Computed values

At the SevenNet-l3i5 (machine-learned potential) level, CaCoIn₂ in Cmcm shows an atomic volume of 21.8 Å³/atom.
At the MACE-MPA-0 (machine-learned potential) level, O₈V₃Zr in Cm shows an atomic volume of 13.0 Å³/atom.
At the SevenNet-l3i5 (machine-learned potential) level, Mg3HgZnS5 in R3m (+1% biaxial strain in the (11-20) plane) shows a strain energy of 1.286 meV per atom and a ⟨σ∥⟩ (tension positive) of 0.887 GPa.
At the mTASK level, C₂H₆Zn in P2₁/c (at 8 GPa) shows a hole conductivity effective mass (directional harmonic mean) of 1.425 m0.
According to vdW-DF3-opt1, In₂IrMg₄Ni in P6̄m2 (constrained to the Mg₄IrPtIn₂ lattice) has a DOS within ~0.2 eV of EF of 0.549 states/eV per atom.
According to HSE, BaHfSb2O8 in P-3m1 has a calculated band-gap energy of 4.27 eV.
According to rVV10, fcc Rn (initial space group R3̄m) has a Hill-averaged shear modulus GH of 3.26 GPa, an aggregate Young's modulus Y (VRH) of 8.41 GPa, an elastic stiffness c11 of 9.07 GPa, an elastic stiffness c12 of 5.50 GPa and an elastic stiffness c44 of 4.86 GPa.
At the SCAN level, FeNbTa₂Zr₂ in C2/m (remark: doubtful: it includes the strain energy of another functional's geometry) shows a ΔHf of -0.06 eV atom⁻¹.